DFT results

Task: estimate the TPSS result for CaSF (C2/m, no. 12).
Answer: calculated direct gap Eg,dir 2.153 eV

Task: estimate the PBEsol result for full-Heusler HfCo₂Ga (-2% uniaxial strain along [111]).
Answer: electronic density of states near the Fermi level (within about 0.2 eV) 0.446 states/eV per atom, Fermi-surface average of vF 3.390 10⁵ m/s, spin polarisation in the vicinity of the Fermi level 56.47 %, maximum atom-resolved spin moment 0.560 μ_B, E(ε) − E(0) 4.566 meV atom⁻¹ and σ_uniaxial (tensile > 0) -5.711 GPa

Q: What does HSE06 give for ordered MgAs₀.₅P₃.₅ (P1, no. 1) (-1% biaxial strain in the (001) plane)?
A: The calculated band gap is 1.02 eV.

Task: estimate the PBEsol result for D022 NbAl₃ (-1.5% uniaxial strain along [100]).
Answer: calculated band gap 0.00 eV
In experiments on unstrained NbAl3 (phase not stated), the band gap is 0 eV (metallic, no gap).